Computed values

When the reaction of adsorbed SiH4 with adsorbed Br to give adsorbed SiH3 and HBr on the Si-terminated hexagonal MoSi2(10-11) surface is calculated with harmonic transition-state theory on r2SCAN+rVV10//rev-vdW-DF2 (remark: the same calculation in rev-vdW-DF2 missed its lab check on barriers; the surface itself rearranges), the log10 of the forward rate constant in s⁻¹ at 200 °C, per site at unit coverages is -7.8, the log10 of the forward rate constant in s⁻¹ at 300 °C, per site at unit coverages is -4.4 and the log10 of the forward rate constant in s⁻¹ at 400 °C, per site at unit coverages is -2.0.

When CH3OH* → CH3O* + H* on EtCp-precovered Ir(211) (1.6 EtCp/nm²) (supercell area of 1.82 nm²) is calculated with harmonic transition-state theory on optB88-vdW//rev-vdW-DF2 (remark: the same calculation in rev-vdW-DF2 missed its lab check on clean surfaces' barriers), the lg(k_fwd/s⁻¹) at 200 °C is 10.2, the lg(k_fwd/s⁻¹) at 300 °C is 10.7, the lg(k_fwd/s⁻¹) at 400 °C is 11.0 and the log10 of the reverse rate constant in s⁻¹ at 300 °C, per site at unit coverages is 3.2.

When SiCl4* dissociation to SiCl3* + Cl* on the Ni/Si termination of NiSi(111), Cl-precovered at 6.9 nm⁻² (supercell area of 1.16 nm²) is calculated with harmonic transition-state theory on optB88-vdW//rev-vdW-DF2 (remark: the same calculation in rev-vdW-DF2 missed its lab check on clean surfaces' barriers; the saddle has no imaginary mode on a rigid slab; the saddle is mainly another motion than the bond's breaking; may be too fast, as any rise to the separated fragments isn't counted), the lg(k_fwd/s⁻¹) at 200 °C is -9.9, the lg(k_fwd/s⁻¹) at 300 °C is -6.1, the lg(k_fwd/s⁻¹) at 400 °C is -3.4 and the log10 of the reactive sticking probability at 300 °C, assuming no blocking by the layer is -17.6.

We ran harmonic transition-state theory on RPBE//rev-vdW-DF2 on the reaction Al(Me-amd)(C2H5)* → Al(Me-amd)* + C2H5* on Al-terminated NiAl(100) (Me-amd: N,N'-dimethylacetamidinate) (remark: the barrier may be too low, as DFT didn't follow the whole path) and found that its lg(k_fwd/s⁻¹) at 200 °C is -1.6, its lg(k_fwd/s⁻¹) at 300 °C is 0.8, its lg(k_fwd/s⁻¹) at 400 °C is 2.5 and its log10 of the reverse rate constant in s⁻¹ at 300 °C, per site at unit coverages is 2.1.

We ran harmonic transition-state theory on optB88-vdW//rev-vdW-DF2 on the decomposition of CH2CH* to C2H2* + H* on the Al/Rh termination of RhAl(110) in the presence of preadsorbed aluminum (15.8 atoms/nm²) (supercell area of 1.01 nm²) (remark: the same calculation in rev-vdW-DF2 missed its lab check on clean surfaces' barriers; the surface itself rearranges) and found that its lg(k_fwd/s⁻¹) at 200 °C is 4.3, its lg(k_fwd/s⁻¹) at 300 °C is 5.8, its lg(k_fwd/s⁻¹) at 400 °C is 6.9 and its log10 of the reverse rate constant in s⁻¹ at 300 °C, per site at unit coverages is 6.0.

We ran harmonic transition-state theory on rev-vdW-DF2 on the elementary step Rh(acac)(CO)2(ads) → Rh(acac)(CO)(ads) + CO(ads) on NH-precovered Rh(211) (7.9 NH/nm²) (1.78 nm² cell, acac: acetylacetonate) (remark: this method missed its lab check on clean surfaces' barriers; the barrier may be too high, as the path starts above the reactants' lowest state; the layer rearranges into a higher form than its reference, and a lower one may exist; may be too fast, as any rise to the separated fragments isn't counted) and found that its lg(k_fwd/s⁻¹) at 200 °C is 9.1, its lg(k_fwd/s⁻¹) at 300 °C is 9.8, its lg(k_fwd/s⁻¹) at 400 °C is 10.3 and its log10 of the reactive sticking probability at 300 °C, assuming no blocking by the layer is 0.0.

We ran harmonic transition-state theory on optB88-vdW//rev-vdW-DF2 on the dissociation of adsorbed WCl5 into adsorbed WCl4 and Cl on I-covered, Si-terminated tetragonal WSi2(112) (5.6 I nm⁻²) (supercell area of 1.24 nm²) (remark: the same calculation in rev-vdW-DF2 missed its lab check on clean surfaces' barriers; the surface itself rearranges; the layer rearranges into a higher form than its reference, and a lower one may exist; the layer has a lower arrangement that the search missed; may include a further rebuilding of the surface; may be too fast, as any rise to the separated fragments isn't counted) and found that its lg(k_fwd/s⁻¹) at 200 °C is 9.6, its lg(k_fwd/s⁻¹) at 300 °C is 10.1 and its lg(k_fwd/s⁻¹) at 400 °C is 10.5.

When the reaction MoO2I2* + H* → MoO2I* + HI* on Mo(110) precovered with 10.7 H per nm² (1.12 nm² cell) is calculated with harmonic transition-state theory on optB88-vdW//rev-vdW-DF2 (remark: the same calculation in rev-vdW-DF2 missed its lab check on clean surfaces' barriers; it may split as it lands; the path's real top is probably higher; only an estimate, as no saddle converged; may be too fast, as any rise to the separated fragments isn't counted), the log10 of the forward rate constant in s⁻¹ at 200 °C, per site at unit coverages is -12.4, the log10 of the forward rate constant in s⁻¹ at 300 °C, per site at unit coverages is -7.9 and the log10 of the forward rate constant in s⁻¹ at 400 °C, per site at unit coverages is -4.7.

When the elementary step RuO(C6H6)* + * → RuO* + C6H6* on Ru(0001) is calculated with harmonic transition-state theory on rev-vdW-DF2 (remark: this method missed its lab check on barriers; an adsorbate's ring lies on the surface, and has nearly left its metal), the lg(k_fwd/s⁻¹) at 200 °C is 10.0, the lg(k_fwd/s⁻¹) at 300 °C is 10.5 and the lg(k_fwd/s⁻¹) at 400 °C is 10.9.

We ran harmonic transition-state theory on rev-vdW-DF2 on the reaction CH3NCH2* → CH3NCH* + H* on Si-terminated Mo5Si3(110) (remark: this method missed its lab check on barriers; the barrier may be too low, as DFT didn't follow the whole path) and found that its lg(k_fwd/s⁻¹) at 200 °C is 3.3, its lg(k_fwd/s⁻¹) at 300 °C is 5.3, its lg(k_fwd/s⁻¹) at 400 °C is 6.6, its log10 of the reverse rate constant in s⁻¹ at 300 °C, per site at unit coverages is 5.1 and its log10 of the probability of reaction per surface impingement from the gas at 300 °C is 0.0.

When Ta(NH2)I5* dissociation to Ta(NH2)I4* + I* over ε-TaN(10-11) with N termination is calculated with harmonic transition-state theory on r2SCAN+rVV10//rev-vdW-DF2 (remark: the same calculation in rev-vdW-DF2 missed its lab check on barriers; no saddle, as the path falls straight to the products), the lg(k_fwd/s⁻¹) at 200 °C is 12.0, the lg(k_fwd/s⁻¹) at 300 °C is 12.0, the lg(k_fwd/s⁻¹) at 400 °C is 12.1 and the log10 of the reverse rate constant in s⁻¹ at 300 °C, per site at unit coverages is -19.5.

When the reaction Sc(N(CH3)2)3* → Sc(N(CH3)2)2* + N(CH3)2* on Al/Sc-terminated Al3Sc(111) precovered with 5.4 C2H5 per nm² (supercell area of 2.03 nm²) is calculated with harmonic transition-state theory on rev-vdW-DF2 (remark: this method missed its lab check on clean surfaces' barriers; the layer rearranges into a higher form than its reference, and a lower one may exist; may be too fast, as any rise to the separated fragments isn't counted), the lg(k_fwd/s⁻¹) at 200 °C is -10.9, the lg(k_fwd/s⁻¹) at 300 °C is -7.3, the lg(k_fwd/s⁻¹) at 400 °C is -4.7 and the log10 of the reactive sticking probability at 300 °C, assuming no blocking by the layer is -17.0.

When the elementary step CoCl2* → CoCl* + Cl* on CoSi(100) (Co/Si termination, N(CH3)2 precoverage 3.4 nm⁻²) (supercell area of 1.17 nm²) is calculated with harmonic transition-state theory on r2SCAN+rVV10//rev-vdW-DF2 (remark: the same calculation in rev-vdW-DF2 missed its lab check on clean surfaces' barriers; the energy of spin polarization is rev-vdW-DF2's; the slab's lower magnetic state isn't used), the lg(k_fwd/s⁻¹) at 200 °C is 6.8, the lg(k_fwd/s⁻¹) at 300 °C is 7.9, the lg(k_fwd/s⁻¹) at 400 °C is 8.6, the log10 of the reverse rate constant in s⁻¹ at 300 °C, per site at unit coverages is 2.8 and the log10 of the reactive sticking probability at 300 °C, assuming no blocking by the layer is 0.0.

We ran harmonic transition-state theory on optB88-vdW//rev-vdW-DF2 on the reaction Zr(CH3)(Cp)* → Zr(CH3)* + (Cp)* on Al-terminated D023-ZrAl3(110) (remark: the same calculation in rev-vdW-DF2 missed its lab check on barriers) and found that its lg(k_fwd/s⁻¹) at 200 °C is -9.8, its lg(k_fwd/s⁻¹) at 300 °C is -5.6, its lg(k_fwd/s⁻¹) at 400 °C is -2.6 and its log10 of the reverse rate constant in s⁻¹ at 300 °C, per site at unit coverages is 4.4.

We ran harmonic transition-state theory on optB88-vdW//rev-vdW-DF2 on the reaction Pt(CH3)3(Cp)* → Pt(CH3)2(Cp)* + CH3* on Si-terminated PtSi(011) (axes b < a < c) precovered with 5.7 I per nm² (1.58 nm² cell) (remark: the same calculation in rev-vdW-DF2 missed its lab check on clean surfaces' barriers; the surface itself rearranges; may be too fast, as any rise to the separated fragments isn't counted) and found that its lg(k_fwd/s⁻¹) at 200 °C is 0.5, its lg(k_fwd/s⁻¹) at 300 °C is 2.6, its lg(k_fwd/s⁻¹) at 400 °C is 4.0 and its log10 of the reactive sticking probability at 300 °C, assuming no blocking by the layer is -10.6.

We ran harmonic transition-state theory on r2SCAN+rVV10//rev-vdW-DF2 on the reaction Al(iPr-amd)Cl* → Al(iPr-amd)* + Cl* on Al/Cu-terminated η2-CuAl(001) (axes b < c < a) (iPr-amd: N,N'-diisopropylacetamidinate) (remark: the same calculation in rev-vdW-DF2 missed its lab check on barriers) and found that its lg(k_fwd/s⁻¹) at 200 °C is 2.2, its lg(k_fwd/s⁻¹) at 300 °C is 4.4, its lg(k_fwd/s⁻¹) at 400 °C is 6.0 and its log10 of the reverse rate constant in s⁻¹ at 300 °C, per site at unit coverages is 10.0.